Calculated properties

Task: estimate the r2SCAN+D4 result for As substituting for Te (site 2 of 2) in BaSrTe2 in R3m (1 in 14).
Answer: computed maximum gap around the Fermi energy 1.785 eV and computed E_LUMO − E_HOMO 0.000 eV

Q: What does PBEsol give for a sheet of MnNb2S6?
A: The electronic density of states near the Fermi level (within about 0.4 eV) is 0.313 states/eV per atom, the spin polarization near the Fermi level is -25.20 % and the maximum spin magnetic moment on a single atom is 2.717 Bohr magnetons.

Q: What does MS1 give for Zr substituting for Hf in C14 HfMn2 in P63/mmc (1 in 12)?
A: The electronic density of states near the Fermi level (within about 0.4 eV) is 1.015 states/eV per atom, the spin polarization near the Fermi level is -32.50 %, the net magnetic moment of the simulation cell (spin only) is 59.49 Bohr magnetons and the maximum spin magnetic moment on a single atom is 3.175 Bohr magnetons.

Task: estimate the SCAN0 result for AgS2 in Cc.
Answer: computed maximum gap around the Fermi energy 3.507 eV and computed E_LUMO − E_HOMO 3.507 eV

Q: What does PBEsol give for a molybdenum atom occupying a tantalum lattice site (site 2 of 2) in IrTa in Pmma (1 of 12 replaced)?
A: The electronic density of states near the Fermi level (within about 0.4 eV) is 0.743 states/eV per atom.

Q: What does SevenNet-0 (machine-learned potential) give for Zr2ScN3 in P-3m1?
A: The V/N is 12 Å3/atom.

Q: What does r2SCAN give for Al3ZnY2 in Fmmm?
A: The length of lattice vector a is 7.195 Å, the cell length b is 8.958 Å and the c lattice constant is 15.51 Å.

Task: estimate the HSE06 result for the RhAsS(010) surface in Pca2_1 (slab thickness = 11.5 Å).
Answer: mean distance to the closest neighbouring atom 2.286 Å, z_max − z_min of the slab's atomic positions 9.864 Å and minimum interatomic distance 2.230 Å

Q: What does PBEsol give for a neutral Np-on-Na antisite (site 2 of 3) in Na5NpO6 in C2/m (36-atom cell)?
A: The average nearest-neighbor outward relaxation at the defect site is -0.212 Å and the maximum displacement of a host atom from its unrelaxed position is 0.484 Å.

Q: What does mBEEF give for a neutral vacancy on the nitrogen sublattice in Al2InYN4 in I-4 (40-atom host supercell)?
A: The net magnetic moment of the simulation cell (spin only) is 0.999 Bohr magnetons and the maximum spin magnetic moment on a single atom is 0.133 Bohr magnetons.

Q: What does LDA give for a nitrogen atom occupying an oxygen lattice site (site 3 of 8) in Ti3SeO8 in P1 (1 of 24 replaced)?
A: The computed E_LUMO − E_HOMO is 0.364 eV.

Task: estimate the rVV10 result for a lutetium atom occupying a bismuth lattice site in skippenite (Bi2Se2Te) in R-3m (1 of 14 replaced).
Answer: length of lattice vector a 4.316 Å, c lattice constant 29.68 Å, mean dopant–neighbour distance over the 6 closest atoms 2.980 Å and relative change in volume per atom -0.476 %

Task: estimate the TPSS result for the magnesium tetraboride(001) surface in Pnma (slab thickness = 7.4 Å).
Answer: E_vac − E_F 3.6 eV

Q: What does HSE06 give for a neutral Re-on-Zr antisite in a sheet of ZrReS4 (36-atom cell, from the pure elements) (remark: doubtful: it includes the strain energy of another functional's geometry)?
A: The formation energy E_f is 2.3 eV.

Q: What does PBEsol+D3(BJ) give for AlGa3N3P in R3m?
A: The computed maximum gap around the Fermi energy is 0.208 eV and the computed E_LUMO − E_HOMO is 0.208 eV.

Task: estimate the TASK result for a neutral vacancy on the chlorine sublattice in bromine(I) chloride in Cmcm (32-atom host supercell).
Answer: net magnetic moment of the simulation cell (spin only) 0.990 Bohr magnetons and maximum spin magnetic moment on a single atom 0.133 Bohr magnetons

Task: estimate the r2SCAN result for Zr10Mo10B2C13 in P-1 (close pair) (remark: doubtful: the cells may differ in a second way, such as a distortion that only some of them made, so their differences needn't come from the stated change).
Answer: binding energy E_b of the defect pair (negative for attraction) -0.005 eV

Q: What does r2SCAN-L give for a molybdenum atom occupying a hafnium lattice site (site 3 of 4) in Hf7C2N5 in I4/mmm (x_Mo = 14.3%)?
A: The electronic density of states near the Fermi level (within about 0.4 eV) is 0.321 states/eV per atom.

Q: What does AM05 give for FeB-type zirconium monogermanide (remark: doubtful: the average over energy may be far from the value at the Fermi level itself, and can even change the other way)?
A: The electronic density of states near the Fermi level (within about 0.4 eV) is 0.319 states/eV per atom.

Q: What does DD-r2SCANH give for a cadmium atom occupying a zinc lattice site in In3ZnAsTe4 in P1 (1 of 4 replaced)?
A: The computed maximum gap around the Fermi energy is 1.591 eV and the computed E_LUMO − E_HOMO is 1.591 eV.

Q: What does PBEsol give for a magnesium atom occupying a molybdenum lattice site in wolframite-type zinc molybdenum oxide (1 of 4 replaced)?
A: The net magnetic moment of the simulation cell (spin only) is 4 Bohr magnetons and the maximum spin magnetic moment on a single atom is 0.704 Bohr magnetons.

Task: estimate the PBEsol result for the CmAs(001) surface in Fm-3m (slab thickness = 8.7 Å).
Answer: mean distance to the closest neighbouring atom 2.874 Å, z_max − z_min of the slab's atomic positions 5.889 Å and minimum interatomic distance 2.837 Å

Task: estimate the r2SCAN result for EuSeS in Cm.
Answer: total magnetic moment per atom 2.0 μ_B/atom

Task: estimate the PBEsol result for Rh substituting for Nb in AlB2-type NbB2 in P6/mmm (1 in 8) (remark: doubtful).
Answer: energy of substitution 2.9 eV

Q: What does PBEsol give for the Sn2Cu2Mg2Sr(11-20) surface in R-3m (slab thickness = 11.2 Å)?
A: The E_vac − E_F is 3.9 eV.

Task: estimate the optPBE-vdW result for a neutral Ti interstitial in Ti4C2AsP in P-6m2 (32-atom cell, from the pure elements) (remark: doubtful: it includes the strain energy of another functional's geometry).
Answer: formation energy E_f 4.0 eV

Task: estimate the r2SCAN result for In2Sc3YN6 in Pm.
Answer: length of lattice vector a 5.617 Å, cell length b 3.284 Å and c lattice constant 8.024 Å

Q: What does r2SCAN give for the MnCaCsCl6(100) surface in C2 (slab thickness = 10.4 Å)?
A: The maximum spin magnetic moment on a single atom is 3.771 Bohr magnetons.

Q: What does HISS+SOC give for Ir2CoAl4 in R-3m?
A: The electronic density of states near the Fermi level (within about 0.2 eV) is 0.353 states/eV per atom.

Q: What does vdW-DF3-opt1 give for a neutral vacancy on the antimony sublattice (site 2 of 2) in BiSr8Sb5 in I-4 (28-atom host supercell)?
A: The electronic density of states near the Fermi level (within about 0.4 eV) is 0.471 states/eV per atom.

Q: What does AK13 give for Sn2Mg2GeO8 in C2?
A: The electron effective mass is 0.46 m_0.

Task: estimate the PBEsol result for the Ga3ZnCo4(11-20) surface in R-3m (slab thickness = 4.0 Å).
Answer: E_vac − E_F 4.7 eV